{"compound": "orthorhombic MgZr3Pt2AgAl2", "space_group": "Amm2, No. 38", "method": "DFT-HSE06", "volume [Å³/atom]": 18}
{"compound": "tetragonal LuAg2In", "space_group": "I4/mmm, No. 139", "method": "DFT-PBEsol", "density of states within about 0.4 eV of the Fermi level [states/eV per atom]": 0.338}